{"compound": "bare TiN(100) surface", "system": "surface Ti atom (bonded to 5 N, and to F of the adsorbate; level with the adsorbate-free surface's top heavy atom; one of 4 alike) beside the adsorbed product of the step WF6 → WF5* + F*, surface coverage 0.86 nm⁻²", "method": "r2SCAN ΔSCF on r2SCAN+rVV10 geometries", "remark": "its lab check passed, but had no case like this; the program warned about the relaxation's electronic state; the product may have lower forms", "core-level Ti 2p3/2 binding-energy shift (relative to the substrate's own line) [eV]": 0.20, "initial-state part of the Ti 2p3/2 shift (relative to the substrate's own line) [eV]": 0.36, "final-state (screening) part of the Ti 2p3/2 shift (relative to the substrate's own line) [eV]": -0.16}
{"compound": "α-quartz GeO2", "space_group": "P3121", "system": "Al on Ge's site, charge 0, spin 1/2, about C1 symmetry, nucleus: O with 1 Al at 1.72 Å and 1 Ge at 1.72 Å, 2.68 Å from the atom with the most spin", "method": "r2SCAN on HSE06 geometries", "remark": "HSE06, which gave the structure, may spread the hole too far", "quadrupole coupling eQVzz/h of ¹⁷O [MHz]": -4.77, "net spin on the atom (in its Voronoi cell) [electrons]": 0.179}
{"compound": "cleavage of the Si–Ge bond by aqueous OH⁻ in the SiH(GeH3)(SiH3)-GeH3 cluster model of SiGe", "system": "1 M etchant, 3 more waters treated explicitly, associative channel", "method": "ωB97M-V/SMD//B3LYP-D4", "remark": "this method missed its lab check; ωB97M-V's barriers for Ge and SiGe are far above those from measured etch rates", "gas-phase electronic part of the Gibbs energy barrier at 25 °C [kJ/mol]": -91.8, "continuum solvation part of the Gibbs energy barrier at 25 °C [kJ/mol]": 76.2, "zero-point part of the Gibbs energy barrier at 25 °C [kJ/mol]": 10.9, "thermal enthalpy part of the Gibbs energy barrier at 25 °C [kJ/mol]": -2.3, "entropic (-TΔS) part of the Gibbs energy barrier at 25 °C [kJ/mol]": 59.0}
{"compound": "near-interfacial oxygen vacancy in the SiO2/Si(111) system", "system": "within a-SiO2, 4.5 Å beyond interface 1, first shell of 2 Si", "method": "r2SCAN", "remark": "one site in one model; shallow levels aren't counted", "stable charge across the gap of Si [e]": 0.00}
{"compound": "monolayer of AlInTe3 adopting the α-In2Se3 structure, layer sequence Te–In–Te–Al–Te from top to bottom", "system": "the polar form is the one with its fourfold metal below, uniform polarization reversal at fixed lattice, at the transition state", "method": "r2SCAN+rVV10", "remark": "not checked against measurements", "shortest Al-Te distance (Al with 6 neighbors) [Å]": 2.72, "longest Al-Te distance (Al with 6 neighbors) [Å]": 3.67, "shortest In-Te distance (In with 4 neighbors) [Å]": 2.74, "longest In-Te distance (In with 4 neighbors) [Å]": 2.85}
{"compound": "hexagonal La2O3", "system": "Al replacing La paired with interstitial H, charge 0, spin 1/2, about C1 symmetry, nucleus: La with 7 O at 2.33 to 2.75 Å, 3.86 Å from the atom with the most spin", "method": "HSE06", "remark": "this charge is never the stable one; the cell is far too small for this state", "net spin on the atom (in its Voronoi cell) [electrons]": 0.005, "net d spin on the atom (in its PAW sphere) [electrons]": 0.003, "net f spin on the atom (in its PAW sphere) [electrons]": 0.002}
{"compound": "an O vacancy with added 2 H near the interface of orthorhombic Hf0.5Zr0.5O2(100) on amorphous SiO2", "system": "1.8 Å into the orthorhombic Hf0.5Zr0.5O2 from interface 1", "method": "HISS", "remark": "one site in one model; the defect moves or rebonds away from this site; the passivant doesn't stay bonded at the defect; not checked against measurements", "passivation reaction energy (negative if exothermic) exchanging atoms with H2 molecules (Fermi level at mid-gap of orthorhombic Hf0.5Zr0.5O2) [eV]": -0.53}
{"compound": "a free-standing (010) film of 6 cation layers cut from polar orthorhombic (Pca21) HfO2", "system": "polar axis c, 2×1 cell, bare, doped with 2 Al for Hf and 1 O vacancy per 53 Å² cell, dopants in the outermost cation layer at the face with the higher vacuum level before doping", "method": "r2SCAN+rVV10", "remark": "not checked against measurements", "mean effective coordination number of Al": 4.0, "mean bond length of Al [Å]": 1.777, "mean Bader charge of Al [e]": 2.48, "shortest distance from Al to Al [Å]": 3.25, "shortest distance from Al to O vacancy [Å]": 2.17, "mean change in the bond vectors far from the dopants [Å]": 0.01}
{"compound": "ZB GaAs", "system": "Ir replacing Ga, charge +1, spin 1/2, about C3v symmetry, nucleus: Ga with 4 As at 2.44 to 2.48 Å, 4.08 Å from the atom with the most spin, mean of 3 alike", "method": "DD-PBE0 on HSE06 geometries", "remark": "sensitive to the k-mesh; rough, as it's sensitive to the k-mesh; the isotropic part lacks core polarization", "isotropic ⁶⁹Ga hyperfine coupling a [MHz]": 144, "axial ⁶⁹Ga hyperfine coupling b (A∥ = a + 2b) [MHz]": 8.49}
{"compound": "gas-phase protolysis WH2Cp2 + PH3 → WH2(PH2)Cp + CpH", "method": "PBE0-D3(BJ)//ωB97X-D3(BJ)", "remark": "the same calculation in ωB97M-V missed its lab check on transition metals' reaction enthalpies", "reaction enthalpy at 298 K [kJ/mol]": 237.2}
{"compound": "hydroxylated (101) face of α-cristobalite SiO2 with 4.9 OH nm⁻² present as single silanols", "system": "band of the rock of CH3 bonded to Si (mixed with the antisymmetric Si-C stretch of CH3 bonded to Si; the 3rd highest in wavenumber of 3 such; 2 modes per cell) at the reacting site before the step O-SiMe3* + SiCl4 → O-SiCl3* + SiMe3Cl (earlier: SiMe3(NMe2) binds at O-H and loses NMe2 as HNMe2), lateral cell size 1.6 nm²", "method": "r2SCAN+rVV10", "remark": "not checked against measurements; less sure, as it couples to atoms that were held", "infrared intensity (per cell, field normal to the surface) [km/mol]": 0.1}
{"compound": "low-density amorphous InGaZnO4 (5.53 g/cm³)", "system": "O atom (neighbours Ga at 1.84 Å (which has 4 O), Zn at 2.04 Å (5 O), In at 2.15 Å (5 O), In at 2.50 Å (5 O); 2.38 Å from the defect) at an O vacancy with one H 4.3 Å away (charge +1; as H on metal; the missing O was bonded to 3 Ga and 1 Zn; the metals nearest to the vacant site are Ga at 2.1 Å, Zn at 2.2 Å, Ga at 2.4 Å, Ga at 2.5 Å and Ga at 3.1 Å)", "method": "r2SCAN ΔSCF", "remark": "not checked against measurements; a learned potential made the glass; the structure isn't a minimum in HSE06; without the cell's charged background, about 0.2 eV higher per unit of positive charge", "core-level O 1s binding-energy shift (relative to its element's mean in the defect-free film) [eV]": 0.36}
{"compound": "SiC", "space_group": "P63mc", "system": "struck Si lattice atom, 4H, one of the inequivalent sites, 4 bonds to C, 192-atom cell, T = 0 K, recoil ~3° off [000-1], 68° off the vector to a bonded neighbor, impact parameter b = 0.2 Å for C lying 3.1 Å ahead, E_PKA = 42.8 eV, single run", "method": "r2SCAN molecular dynamics", "distance of the struck atom from its site (at 413.72 fs) [Å]": 0.22}
{"compound": "amorphous In-Ga-Zn-O (In:Ga:Zn = 1:3:2)", "system": "Zn atom (bonded to 4 O; 2.50 Å from the defect) at interstitial H (charge -1; as a hydroxyl; nearest metals Ga at 2.4 Å, Zn at 2.5 Å, In at 2.6 Å, Zn at 2.8 Å and Zn at 2.8 Å)", "method": "r2SCAN", "remark": "such values missed their lab check; a learned potential made the glass; metals trap two of the electrons, and in HSE06 such forms are almost never as stable as charge +1", "quadrupole coupling C_Q of ⁶⁷Zn [MHz]": -28.4, "field-gradient asymmetry η": 0.36}
{"compound": "a-GaZnO (Ga:Zn = 1:5)", "system": "O atom (of a hydroxyl; neighbours Zn at 1.98 Å (which has 4 O), Zn at 2.02 Å (4 O), Zn at 2.03 Å (4 O); H at 1.008 Å; 1.01 Å from the defect) at interstitial H (charge +1; as a hydroxyl; nearest metals Zn at 2.4 Å, Zn at 2.5 Å, Zn at 2.5 Å, Zn at 2.6 Å and Zn at 2.6 Å)", "method": "r2SCAN ΔSCF", "remark": "a learned potential made the glass; without the cell's charged background, about 0.2 eV higher per unit of positive charge", "core-level O 1s binding-energy shift (relative to its element's mean in the defect-free film) [eV]": 1.11}
{"compound": "a-GaZnO (Ga:Zn = 5:1)", "system": "O atom (bonded to 3 Ga; 3.70 Å from the defect) at interstitial H (charge +1; as a hydroxyl; nearest metals Ga at 2.4 Å, Ga at 2.5 Å, Ga at 2.5 Å, Zn at 3.0 Å and Ga at 3.1 Å)", "method": "LAK on r2SCAN geometries", "remark": "such values missed their lab check; a learned potential made the glass", "quadrupole coupling C_Q of ¹⁷O [MHz]": 5.66}
{"compound": "oxidation of the Si-Si bond in the silicon cluster model Si(SiH3)(OH)2-SiH3 by Br2 in aqueous solution", "system": "3 additional explicit water molecules, 1 M etchant, single-step oxidation", "method": "ωB97M-V/SMD//B3LYP-D4", "remark": "this method missed its lab check", "Gibbs energy barrier at 25 °C (largest rise from the reactants or any minimum reached first) [kJ/mol]": 70.3, "log10 of the Eyring rate per bond in s⁻¹ (25 °C, 1 mol/L of etchant)": 0.5, "log10 of the second-order Eyring rate constant per bond in L mol⁻¹ s⁻¹ (25 °C, dilute limit)": 0.5}
{"compound": "gas-phase dissociative electron attachment e⁻ + AlMe2(hmds) → AlMe2 + hmds⁻", "system": "hmds: bis(trimethylsilyl)amido", "method": "B2GP-PLYP-D3(BJ)//ωB97X-D3(BJ)", "remark": "not checked against measurements", "thermochemical threshold energy at 0 K [eV]": 2.32}
{"compound": "Ta2Si", "space_group": "I4/mcm", "system": "free-standing 1.76 nm thick (101) film, 27 atomic layers, both faces Ta-terminated and cut 0.34 Å above the next Si layer, 300 K, current along [010]", "method": "PBEsol + non-self-consistent spin-orbit coupling on rescaled r2SCAN geometries", "remark": "not checked against measurements", "ballistic conductance per width [G₀/nm]": 3.54, "ballistic conductance per cross-sectional area [×10¹⁵ S/m²]": 0.156, "ratio to the bulk's ballistic conductance per area": 0.608, "ratio to the bulk's conductivity (at the same constant relaxation time)": 0.199}
{"compound": "a-InGaO (In:Ga = 2:1)", "system": "In atom (bonded to 5 O; to 6 O without the defect; 3.98 Å from the defect) at an O vacancy (charge 0; the missing O was bonded to 2 In and 1 Ga; nearest metals Ga at 1.5 Å, In at 1.9 Å, In at 2.4 Å, In at 3.2 Å and Ga at 3.3 Å)", "method": "r2SCAN", "remark": "not checked against measurements; a learned potential made the glass; with the core hole its sign may differ", "initial-state In 1s binding-energy shift (relative to its element's mean in the defect-free film) [eV]": -0.10, "initial-state In 1s binding-energy shift (relative to the same atom without the defect) [eV]": 0.03}
{"compound": "tetragonal perovskite BaTiO3", "system": "Ce replacing Ba, μi = μi(pure element) for every species", "method": "rev-vdW-DF2 with HSE06 band edges", "remark": "the perfect host is probably unstable at 0 K; not checked against measurements", "formation energy with Fermi level in mid gap [eV]": -2.17, "most stable charge with Fermi level in mid gap [e]": 2}
{"compound": "the reaction CH3CH(CH3)CH3* → CH3CH(CH2)CH3* + H* on Al/Cu-terminated η2-CuAl(001) (axes b < c < a)", "method": "harmonic transition-state theory on r2SCAN+rVV10//rev-vdW-DF2", "remark": "the same calculation in rev-vdW-DF2 missed its lab check on barriers", "log10 of the forward rate constant in s⁻¹ (200 °C)": -1.8, "log10 of the forward rate constant in s⁻¹ (300 °C)": 0.6, "log10 of the forward rate constant in s⁻¹ (400 °C)": 2.3, "log10 of the backward rate constant in s⁻¹ (300 °C, per site at unit coverages)": 1.0, "log10 of the reaction probability per collision from the gas (300 °C)": -11.2}
{"compound": "NiSi", "space_group": "Pnma", "system": "free-standing 1.17 nm thick (010) film, 7 atomic layers, with 3.5 Cl atoms/nm² adsorbed in an ordered layer on the top face", "method": "r2SCAN", "relaxed interlayer spacing (layers 1 and 2 from the top) [Å]": 1.517, "relaxed interlayer spacing (layers 2 and 3 from the top) [Å]": 1.660, "relaxed interlayer spacing (layers 3 and 4 from the top) [Å]": 1.660}
{"compound": "an extra N atom in amorphous Ru72B28", "system": "in one cell, at the highest saddle of the easiest endless path, with nearby atoms B 1.57, Ru 2.01, Ru 2.01, Ru 2.02, Ru 2.04, Ru 2.49 Å away", "method": "r2SCAN", "remark": "a learned potential made the glass; no mode is imaginary here, as the unstable one also moves the host", "vibrational frequency of N in the fixed host (lowest of three modes) [cm⁻¹]": 273, "vibrational frequency of N in the fixed host (middle of three modes) [cm⁻¹]": 556, "vibrational frequency of N in the fixed host (highest of three modes) [cm⁻¹]": 599}